r2SCAN+rVV10 gives hexagonal Cs<sub>2</sub>Pt (P6<sub>3</sub>/mmc, No. 194) a magnetic moment per atom of 0.00 μB per atom. r²SCAN gives tetragonal Ta<sub>13</sub>Nb<sub>2</sub>Tl (P4/nmm, No. 129) a magnetic moment per atom of 0.00 μB per atom. GGA-PBEsol gives orthorhombic YBC (Cmcm, No. 63) a magnetic moment per atom of 0.00 μB per atom. r2SCAN+U predicts that monoclinic Cr<sub>2</sub>Ti<sub>2</sub>O<sub>7</sub> (P2<sub>1</sub>/c, No. 14) has a magnetic moment per atom of 0.00 μB per atom. r²SCAN predicts that orthorhombic ZrRh<sub>2</sub>Pd<sub>2</sub> (Cmmm, No. 65) has a magnetic moment per atom of 0.00 μB per atom. HSE06 predicts that α-TeO<sub>2</sub> (P4<sub>1</sub>2<sub>1</sub>2, No. 92) has a magnetic moment per atom of 0.00 μB per atom. r²SCAN predicts that orthorhombic Ta<sub>4</sub>Mo<sub>3</sub>Os (Pmmm, No. 47) has a magnetic moment per atom of 0.00 μB per atom. GGA-PBEsol gives Ta7Nb12N20 (P-6m2) a magnetic moment per atom of 0.00 μB per atom. r2SCANh predicts that trigonal BeZrN<sub>2</sub> (P3m1, No. 156) has a magnetic moment per atom of 0.00 μB per atom. r²SCAN predicts that monoclinic Zr<sub>7</sub>Ni<sub>2</sub>As<sub>8</sub> (Pm, No. 6) has a magnetic moment per atom of 0.00 μB per atom. r²SCAN predicts that tetragonal Ni<sub>2</sub>Pt (I4<sub>1</sub>/amd, No. 141) has a magnetic moment per atom of 0.70 μB per atom. r2SCANh predicts that La16In14SnRuO48 (P-1) has a magnetic moment per atom of 0.00 μB per atom.